Computed values

r2SCAN ΔSCF on r2SCAN+rVV10 geometries predicts that a surface O atom (bonded to H and 2 Zn; 0.2 Å above the adsorbate-free surface's top heavy atom) beside intact adsorbed SiMe2(NMe2)2 on hydroxylated wz-ZnO(0001) (5.6 μ-OH nm⁻²) (0.92 nm⁻² coverage) (remark: its lab check passed, but had no case like this; the slab has an unscreened polarization field; a bond of the surface opens) has a final-state component of the O 1s CLS (referenced to the substrate line) of 0.97 eV. PBEsol ΔSCF on HSE06 geometries gives an O atom (bonded to 3 Si at 1.74 to 1.81 Å; 4.7 Å from the defect's centre; 5.6 Å into the amorphous SiO2 from the interface at the C face (000-1) of 4H-SiC) at an O vacancy (charge +2; 2.5 Å into the amorphous SiO2 from the interface at the C face (000-1) of 4H-SiC) in a stack of SiO$_2$ on 4H-SiC(0001) and (000-1) (remark: atoms' shifts narrowly missed their lab check; one small model of the interface; atoms move off their sites) a core-hole screening contribution to the O 1s shift with respect to the same atom in the absence of the defect of -0.38 eV. PBEsol ΔSCF on HSE06 geometries predicts that an O atom (bonded to 3 Al at 1.71 to 1.84 Å; 2.3 Å from the defect's centre; 2.8 Å into the amorphous Al2O3 from the interface) at an O vacancy (charge +2; 2.6 Å into the amorphous Al2O3 from the interface) in a stack of amorphous SiO$_2$ capped with amorphous Al$_2$O$_3$ (remark: atoms' shifts narrowly missed their lab check; one small model of the interface) has a final-state shift ΔE$_{FS}$(O 1s) vs. the mean line inside a-Al$_2$O$_3$ without the defect of -0.08 eV.